First-principles data

## ZrMn6Ga2Sn4 in P6/mmm, No. 191
DFT (r2SCAN) results
largest sphere-integrated spin magnetisation: 3.63 Bohr magnetons
energy of the lowest competing magnetic order relative to the lowest altermagnetic order: -81 meV per magnetic atom